compound & case & theory & remark & switching barrier Eb [meV per formula unit] \\
\hline
Ca-substituted polar orthorhombic ZrO2 with Ca on 3.12% of cation sites and 1.56% of the O sites vacant to compensate it & (111) thin film, in-plane biaxial strain 0%, one Zr31CaO63 quasirandom supercell, homogeneous ferroelectric switching with the path passing through the tetragonal polymorph & HSE06 on r²SCAN+rVV10 geometries & not checked against measurements & 30.9 \\